Calculated properties

With r²SCAN, we obtain for NdRhCu (Pnma) an incompressibility of 106 GPa. With r²SCAN, we obtain for Ni$_{3}$Zn$_{5}$ (Cmmm) an incompressibility of 148 GPa.